Simulation summary

Within r2SCAN ΔSCF on r2SCAN+rVV10 geometries, a C atom (in C4H12NO3Si; bonded to 3 H and N; one of 2 alike) of the adsorbed product of the step O-SiMe2(NMe2)* + O3 → O-SiMe(NMe2)(OOOMe)* (earlier: SiMe2(NMe2)2 binds at O-H and loses NMe2 as HNMe2) on silanol-terminated SiO2 (α-cristobalite, (101) face) with 4.9 single ≡Si–OH sites per nm² (coverage 0.61 per nm²) (remark: its lab check passed, but had no case like this; the product may have lower forms) is found to have an E_B(C 1s) (adsorbate-free surface E_vac = 0, calibrated to one experimental line) of 291.07 eV.
SiH3CH3* → SiH2CH3* + H* on Si-terminated Mo3Si(110) with 8.9 Si/nm² preadsorbed (1.35 nm² cell) was studied in rev-vdW-DF2 (remark: this method missed its lab check on clean surfaces' barriers; the barrier may be too low, as DFT didn't follow the whole path), where its forward barrier E_a,fwd, referenced to the adsorbed reactant equals 0.34 eV, its reverse activation energy relative to the separately adsorbed products equals 1.22 eV and its transition-state energy relative to the gas-phase reactant equals -0.04 eV.
Within LAK on r2SCAN geometries, Si3Ge (P-4m2) doped with zinc to 7.5×10²⁰ cm⁻³ (6.25% of the germanium sites) (ordered alloy, periodic array of neutral dopants, at the undoped r2SCAN lattice, no spin-orbit coupling) (remark: not checked against measurements) is found to have a ΔE on doping of the lowest split VBM level of -0.656 eV, a SW of the lowest VBM sublevel of 16 %, an energy of the second-lowest VBM-derived level in the doped crystal relative to the undoped VBM of 0.277 eV and a spectral weight of the second-lowest sublevel of the split valence band edge of 83 %.
Within HSE06 ΔSCF on r2SCAN geometries, an O atom (neighbours Ga at 1.91 Å (which has 3 O), In at 2.10 Å (5 O), In at 2.20 Å (5 O); 3.1 Å from the defect) at an O vacancy with one H 2.0 Å away (charge -1; as H on metal; the missing O was bonded to 1 In, 1 Ga and 1 Zn; the metals nearest to the vacant site are Zn at 1.6 Å, Ga at 1.7 Å, In at 2.3 Å, Zn at 3.4 Å and In at 3.4 Å) in amorphous In-Ga-Zn oxide (In:Ga:Zn = 5:1:6) (remark: not checked against measurements; a learned potential made the glass; it may ionize in a larger cell; metals trap two of the electrons, and in HSE06 such forms are almost never as stable as charge +1; without the cell's charged background, about 0.2 eV higher per unit of positive charge) is found to have an E_B(O 1s) − ⟨E_B(O 1s, defect-free film)⟩ of -0.68 eV.
Within DD-PBE0 on HSE06 geometries, a technetium dopant on an indium site (Tc_In) in bixbyite diindium trioxide (charge +3, spin 1/2, on the In site with 6 O at a mean 2.19 Å, about C2 symmetry, nucleus: In with 5 O at 2.08 to 2.20 Å, 3.48 Å from the atom with the most spin, mean of 2 alike) (remark: the isotropic part lacks core polarization) is found to have an A_iso(¹¹⁵In) of 23.2 MHz and an anisotropic ¹¹⁵In hyperfine interaction constant b (A∥ = a + 2b) of 0.76 MHz.
gaseous GeCl3(OMe) (name: trichloro(methoxy)germane) was studied in binary-encounter-Bethe (BEB) theory on G0W0 levels//ωB97X-D3(BJ) (remark: not checked against measurements), where its electron ionization (EI) cross-section peak energy equals 73 eV.
Within PBEsol on r2SCAN geometries, one impact of a neutral 25 eV Ar atom on 4H-SiC(0001), with one H on each top Si atom (incident along the normal, aimed at a point 0.1 Å from the highest Si atom, on a line that passes 0.10 Å from H 1.5 Å above the top and 0.10 Å from Si at the top, slab at 0 K) (remark: not checked against measurements; one trajectory, not a mean) is found to have an energy of the relaxed post-impact slab and all outgoing species at rest, relative to the initial slab plus the isolated projectile of 3.91 eV.
Within PBEsol ΔSCF on r2SCAN+rVV10 geometries, an N atom (in a molecule with no bond to the surface; bonded to 2 C and Mo; accepting an H bond from N; one of 2 alike) of intact adsorbed Mo(NtBu)2(NMe2)2 on β-Si3N4 (0001) facet functionalized with NH2 at 6.0/nm² and NH at 6.0/nm² (coverage 0.67 per nm²) (remark: its lab check passed, but had no case like this) is found to have an E_B(N 1s) (adsorbate-free surface E_vac = 0, calibrated to one experimental line) of 402.67 eV and a N 1s binding energy shift relative to the substrate peak of 2.12 eV.
the gas-phase silylation Ir(Me-amd)(CO)2 + Si2H6 → Ir(SiH3)(CO)2 + SiH3N(C(CH3)(NCH3))(CH3) (Me-amd: N,N'-dimethylacetamidinate) was studied in transition-state theory with Eckart tunneling on r2SCAN-D4//ωB97X-D3(BJ) (remark: not checked against measurements), where its log10 rate constant (cm3 molecule-1 s-1, 100 °C, high-P limit) equals -20.8, its log10 rate constant (cm3 molecule-1 s-1, 200 °C, high-P limit) equals -19.6, its log10 rate constant (cm3 molecule-1 s-1, 300 °C, high-P limit) equals -18.8 and its log10 rate constant (cm3 molecule-1 s-1, 400 °C, high-P limit) equals -18.2.
Within r2SCAN molecular dynamics, a recoiling Sb atom in gallium(III) antimonide (GaSb) (space group F-43m) (bonded to 4 Ga, 144-atom cell at 0 K, kicked along [0.75 0.4 1], 54° from pointing at a bonded neighbour, on a line that passes 1.4 Å from the Sb atom 4.1 Å ahead) is found to have a maximum kinetic energy of any atom other than the PKA at a recoil energy of 6.91 eV of 1.9 eV, a maximum kinetic energy of any atom other than the PKA at a recoil energy of 8.29 eV of 1.7 eV, a maximum kinetic energy of any atom other than the PKA at a recoil energy of 9.95 eV of 2.2 eV, a maximum kinetic energy of any atom other than the PKA at a recoil energy of 11.9 eV of 2.3 eV, a maximum kinetic energy of any atom other than the PKA at a recoil energy of 13.1 eV of 1.0 eV and a maximum kinetic energy of any atom other than the PKA at a recoil energy of 14.3 eV of 1.2 eV.
a free-standing (101) film of 6 cation layers cut from tetragonal (P42/nmc) ZrO2 (indexed on a 3.6 × 3.6 × 5.2 Å cell, bare, doped with 1 N for O and 1 F for O per 45 Å² cell, dopants in the outermost cation layer) was studied in r2SCAN+rVV10 (remark: not checked against measurements), where its solution energy of N taking up HF and NH3 and giving off H2O equals 0.987 eV per N and its vacuum-level offset of the doped film minus that of the undoped film (dopant-side face relative to the opposite face) equals -0.25 eV.
The recoil ejection of HfF2 from the surface of fluorinated monoclinic HfO2(-111), with 18.3 F per nm², then modified (O replaced by 2 F: 2.3 per nm²) (kick along the outward normal to the group HfF2 as a whole, which has 5 Hf-F bonds to the surface and whose Hf lies 1.52 Å below the highest atom, 1.31 nm² cell at 0 K, one trajectory after a recoil of 10.04 eV, the departing fragment being the kicked atoms with any ligands that hung on them, less any that have broken away) was studied in r2SCAN molecular dynamics (remark: may be off, as the trajectory didn't conserve energy well), where its sphere-projected magnetic moment of the leaving fragment at 231.67 fs equals 0.00 μ_B, its sphere-projected magnetic moment of the leaving fragment at 292.24 fs equals 0.00 μ_B and its sphere-projected magnetic moment of the leaving fragment at 370.09 fs equals 0.00 μ_B.
An O atom (bonded to 3 In; 3.13 Å from the defect) at an O vacancy (charge 0; the missing O was bonded to 2 In and 2 Ga; nearest metals In at 2.0 Å, Ga at 2.0 Å, Ga at 2.4 Å, In at 2.9 Å and In at 3.4 Å) in a-In-Ga-O (cation ratio In:Ga = 1:1) was studied in HSE06 on r2SCAN geometries (remark: such values missed their lab check; a learned potential made the glass), where its electric quadrupole coupling constant C_Q of the O-17 nucleus equals 4.63 MHz.
Within r²SCAN, a beryllium–beryllium defect pair (Be_C–Be_C) in carbon (C) (space group Fd-3m) (in its lowest form at each charge) is found to have a transition level ε(−1/−2) measured from the VBM of 1.43 eV, a pressure coefficient of ε(-1/-2) − E_V of 3 meV/GPa and a pressure coefficient of the (-1/-2) transition level relative to the conduction band, as depth below the CBM of 2 meV/GPa.
Within r2SCAN ΔSCF on r2SCAN+rVV10 geometries, a C atom (in C2H4; bonded to 2 H and C, and to Si of the surface; one of 2 alike) of reacted C2H4 (inserted into a surface Si-Si bond) on Si(100)-(2×1), with one NH2 and one H on each dimer, and every NH2 on the same side of the row (coverage 0.85 per nm²) (remark: other products may be lower) is found to have an E_B(C 1s) (adsorbate-free surface E_vac = 0, calibrated to one experimental line) of 288.35 eV.
Within r²SCAN, cleavage through a sheet of B on Si sites in the (111) plane of cobalt disilicide (CoSi2) (space group Fm-3m) (fluorite-type structure, 2.05 B per nm² or 1 per 4 primitive cells of the plane, neutral cell, cut between atomic planes 1.53 Å apart, with Si outermost on both sides) is found to have a rigid-body separation energy E_sep at a crack opening of 0.25 Å of 0.407 J/m^2, a rigid-body separation energy E_sep at a crack opening of 0.45 Å of 1.003 J/m^2, a rigid-body separation energy E_sep at a crack opening of 0.65 Å of 1.599 J/m^2, a rigid-body separation energy E_sep at a crack opening of 0.9 Å of 2.216 J/m^2, a rigid-body separation energy E_sep at a crack opening of 1.4 Å of 2.988 J/m^2 and a rigid-body separation energy E_sep at a crack opening of 2.2 Å of 3.447 J/m^2.
A vacancy–silver defect pair (v_Zn–Ag_Zn) in zinc blende ZnS (space group F-43m) (charge -1) was studied in r²SCAN, where its q_Bader(Zn) averaged over 2 atoms 4.2 Å from the defect center equals 0.93 e, its q_Bader(Zn) averaged over 4 atoms 4.9 Å from the defect center equals 0.93 e, its q_Bader(Zn) averaged over 2 atoms 5.0 Å from the defect center equals 0.94 e and its net Bader charge of one zinc atom located 6.0 Å from the centre of the defect equals 0.91 e.
Within RPBE//rev-vdW-DF2, the reaction ZrCpCl3* → ZrCl3* + (Cp)* on Al-terminated D023-ZrAl3(110) (remark: DFT didn't follow the whole path) is found to have a forward barrier E_a,fwd, referenced to the adsorbed reactant of 1.19 eV and a transition-state energy relative to the gas-phase reactant of 1.04 eV.
Within RPBE//r2SCAN+rVV10, the etch step (*Ge)(*GeH)2GeI + I(g) → (*GeH)2GeI2 + *Ge• (I• breaking the Ge-Ge back bond) on Ge(110), with one H on each top Ge atom (1.36 nm² cell) (remark: r2SCAN+rVV10 missed its lab check on barriers; semilocal DFT tends to lower or remove radicals' barriers; without the halogen atom's spin-orbit coupling) is found to have an E_TS relative to the separated reactants of 0.14 eV.
Within HSE06-D3(BJ)//r2SCAN+rVV10, the reaction Cu* + Cl* + H2(g) → CuH* + HCl(g) at a top Cu atom (originally bonded to 3 Cl) on CuCl(110) facet (1.60 nm² cell) (remark: not checked against measurements; the whole slab distorted, so it may not be the real surface) is found to have a reaction energy of ligand uptake of 0.50 eV.
Within PW6B95-D3(BJ)//ωB97X-D3(BJ), the gas-phase protolysis SiBr(NH2)3 + NH3 → Si(NH2)4 + HBr (remark: the same calculation in ωB97M-V missed its lab check on activation energies) is found to have a relative enthalpy ΔH of the singlet TS in step 1 of 2 at 298 K (separated reactants as zero) of 48.7 kJ mol⁻¹.
Within harmonic transition-state theory on optB88-vdW//rev-vdW-DF2, the reaction SiH3Cl* → SiH3* + Cl* on Ru/Si-terminated CsCl-type RuSi(110) precovered with 3.1 PF3 per nm² (0.97 nm² cell) (remark: the same calculation in rev-vdW-DF2 missed its lab check on clean surfaces' barriers; it may split as it lands; the barrier may be too high, as the path starts above the reactants' lowest state) is found to have a log10 of the rate constant of the forward reaction in s⁻¹ at 200 °C of 5.3, a log10 of the rate constant of the forward reaction in s⁻¹ at 300 °C of 6.6 and a log10 of the rate constant of the forward reaction in s⁻¹ at 400 °C of 7.5.
the (0001) surface of layered hexagonal (P63/mmc) GaN (bare, lowest termination found) was studied in r2SCAN+rVV10 (remark: not checked against measurements), where its surface formation energy equals 0.64 J/m^2.
Within r²SCAN, a Si dangling bond (backed by three O) with added S near the interface of SiO2 on Si0.75Ge0.25(110) strained to Si (4.3 Å into the amorphous SiO2 from interface 2) (remark: one site in one model; the site was built around H, so may be tight; a lower structure may be missing; not checked against measurements) is found to have a passivation reaction energy (negative if exothermic) exchanging atoms with orthorhombic S8 (Fermi level at mid-gap of Si0.75Ge0.25) of -0.91 eV and a passivation reaction energy (negative if exothermic) from H2S, releasing H2 (Fermi level at mid-gap of Si0.75Ge0.25) of -0.63 eV.
wurtzite AlN with Zn on 8.33% of the cation sites and Ti on 8.33% of the cation sites ((0001) film at -3% biaxial strain, one quasi-random Al40Zn4Ti4N48 cell, uniform polarization reversal through the layered hexagonal structure) was studied in r²SCAN (remark: the same calculation in r2SCAN+rVV10 missed its lab check; real films switch at far lower fields), where its forward-switching intrinsic E_c, from the steepest gradient of the energy–polarization path equals 46.9 MV/cm and its intrinsic coercive field for backward switching, from the steepest slope of the energy path equals 46.5 MV/cm.
2H-stacked MoS2 (P63/mmc) in which technetium substitutes for 4.17% of the molybdenum atoms (impurity density 7.7×10²⁰ cm⁻³) (bulk layered crystal, periodic array of neutral dopants, at the undoped r2SCAN+rVV10 lattice, site symmetry mm2, no spin-orbit coupling) was studied in TASK on r2SCAN+rVV10 geometries (remark: not checked against measurements; another form is close in energy, and other methods may prefer it), where its ΔE_VBM (doped minus undoped, host cores aligned) equals -0.029 eV, its fraction of spectral weight preserved at the valence band edge equals 97 %, its fraction of the valence band edge state on technetium equals 3.8 %, its valence band edge spin splitting (minority minus majority) equals 0.043 eV, its conduction-band shift ΔE_c relative to the undoped crystal, aligned at the host cores equals 0.008 eV and its conduction-band-edge spectral weight after doping equals 74 %.
Within rev-vdW-DF2, the step MoOCl4* + SiCl3* → MoOCl3* + SiCl4* on the Mo/Si-terminated (110) facet of tetragonal MoSi2 (remark: this method puts whole depositions too far uphill) is found to have a reaction energy at infinite separation of the adsorbed species of -0.29 eV.
The reaction Si-O + H2S → Si-SH + H-O of one molecule with one Si-O bond in BPSG dielectric containing three boron and two phosphorus atoms per 14 silicon atoms (represented by Si28B6P4O75) (at one 1.61 Å bond picked as typical, with the attacked Si bonded to 4 O, and the leaving O to 2 Si at an angle of 150° to the bond) was studied in r2SCAN on r2SCAN+rVV10 geometries (remark: the same calculation in r2SCAN+rVV10 missed its lab check on reaction energies; the glass is a bond-switching model), where its reaction energy relative to the gas-phase molecule and the pristine glass (negative = exothermic) equals 1.70 eV.
an extra Ir atom in amorphous SiOₓ with x = 1.5 (charge 0, mean over cells) was studied in r²SCAN (remark: the glass is a bond-switching model), where its total magnetic moment in the initial state of migration equals 1 μ_B, its d_NN(Ir) in the initial state of migration equals 2.21 Å and its glass strain energy at the initial minimum of the migration path equals 6.79 eV.
A C atom (bonded to H, 2 C and Pt, and to Co of the surface; one of 2 alike) of intact adsorbed Pt(MeCp)Me3 on clean Co(0001) (coverage 1.19 per nm²) was studied in r2SCAN on r2SCAN+rVV10 geometries (remark: at best metastable, as a reacted form is lower), where its Q_Bader of C (ground state) equals -0.23 e, its QTAIM charge of C in the presence of the core hole, including the hole's charge equals -1.24 e, its Bader electrons gained by the adsorbate upon core-hole creation (overestimates the charge transfer) equals 0.70 and its range (max − min) of C 1s shifts over like atoms in the initial-state approximation equals 0.10 eV.
La on Si's site in Pd2Si (space group P-62m) (the lowest of the inequivalent sites) was studied in r²SCAN, where its QTAIM atomic charge q(La) equals 1.50 e, its La magnetic moment equals 0 μ_B, its relaxation volume equals 24.9 Å3, its shortest lanthanum-palladium distance equals 2.77 Å and its shortest lanthanum-silicon distance equals 3.30 Å.
the previously adsorbate-free (110) face of rutile-structure SnO2 in which 2 fluorine atoms take the place of each of 1.6 oxygen atoms per nm² (1.29 nm² cell) was studied in r2SCAN+rVV10 (remark: sensitive to the slab's thickness), where its ⟨q_Bader⟩, added F, CN_Sn = 2 equals -0.74 e and its average F-Sn distance for added F with 2 bonded Sn neighbors equals 2.100 Å.